Formula & Symmetry & System & Theory & Result \\
\hline
lithium niobium oxide (LiNbO$_{2}$) & P6$_{3}$/mmc & (11$\bar{2}$0)-plane biaxial strain: +2.4%, cell clamped out of plane & PET-OMat-S (machine-learned potential) & energy difference ΔE with respect to the unstrained lattice 10.90 meV per atom; ⟨σ$_{∥}$⟩ (tension positive) 7.169 GPa \\
Mo$_{3}$S$_{3}$Se$_{2}$Te & P3m1 & [1$\bar{1}$00] axis strained uniaxially by +0.8% & HSE06+D3(BJ) & energy difference ΔE with respect to the unstrained lattice 0.769 meV per atom; uniaxial stress (tension positive) 1.633 GPa \\
Ag-Sn compound Ag$_{5}$Sn & P$\bar{6}$2m & -1% biaxial strain parallel to (0001) & PET-OMat-S (machine-learned potential) & energy difference ΔE with respect to the unstrained lattice 1.241 meV per atom; ⟨σ$_{∥}$⟩ (tension positive) -1.091 GPa \\
cadmium zinc oxide (Cd$_{2}$Zn$_{3}$O$_{5}$) & Cm & uniaxially strained by +2.4% along [100], zero transverse strain & DFT-r2SCAN & energy difference ΔE with respect to the unstrained lattice 4.857 meV per atom; uniaxial stress (tension positive) 4.836 GPa \\